Computed values

crystal; symmetry; case; method; remark; result
NbWSe4; P-3m1; chlorine-on-selenium substitution (site 4 of 4), 1/24 substitution; PBE+D3(BJ); doubtful; DOS within ~0.4 eV of EF 0.350 states/eV per atom
Ti2S3Se; P3m1; neutral Ti vacancy (next to 6 S), 24-atom cell; LDA; doubtful: the average over energy may be far from the value at the Fermi level itself, and can even change the other way; DOS within ~0.4 eV of EF 0.430 states/eV per atom
Cs2TiPS; P2/m; selenium-on-phosphorus substitution, 1/5 substitution; GGA-PBE; -; "DOS within ~0.4 eV of EF 0.684 states/eV per atom; largest on-site spin moment 1.111 μ_B"
PtIn2; Fm-3m; tin-on-indium substitution, 1/16 substitution; LDA (VWN); -; DOS within ~0.4 eV of EF 0.429 states/eV per atom
TaNbN2; Imm2; -; PW91; -; DOS within ~0.4 eV of EF 0.093 states/eV per atom
Ta2NbC3; P-3m1; neutral vacancy on the carbon sublattice (next to 6 Ta), 24-site supercell; r²SCAN; -; DOS within ~0.4 eV of EF 0.349 states/eV per atom
Cr3Si-type Nb3Pt; -; neutral vacancy on the platinum sublattice, 32-site supercell; MS2; -; DOS within ~0.4 eV of EF 1.064 states/eV per atom
Hf4N3; I4/mmm; neutral vacancy on the nitrogen sublattice (site 2 of 2), 35-site supercell; GGA-PBEsol; -; DOS within ~0.4 eV of EF 0.483 states/eV per atom